Simulation summary

Q: What does r2SCAN meta-GGA give for BaZrO3 (Pm-3m) (cubic perovskite structure, in tension along [111], other stresses relaxed)?
A: The lowest phonon frequency at 5% tensile strain (small-supercell wavevectors, translational modes excluded, negative if imaginary) is 1.66 THz.

Task: estimate the r2SCAN meta-GGA result for cadmium telluride (F-43m, no. 216) (in uniaxial strain normal to (100), lateral lattice held) (remark: past the first instability in r2SCAN).
Answer: lowest phonon frequency at 27% tensile strain (small-supercell wavevectors, translational modes excluded, negative if imaginary) -0.60 THz, lowest phonon frequency at 30% tensile strain (small-supercell wavevectors, translational modes excluded, negative if imaginary) -1.29 THz, lowest phonon frequency at 33% tensile strain (small-supercell wavevectors, translational modes excluded, negative if imaginary) -1.73 THz and lowest phonon frequency at 39% tensile strain (small-supercell wavevectors, translational modes excluded, negative if imaginary) -2.34 THz